Computed values

DFT (LDA) gives rhombohedral TiTaCo$_{3}$Ir [R3m, rhombohedral] a magnetic moment of 0.00 μB/atom.
DFT-PBEsol gives tetragonal Mn$_{2}$IrCo$_{2}$PdAl$_{2}$ [P-4m2, tetragonal] a magnetic moment of 1.12 μB/atom.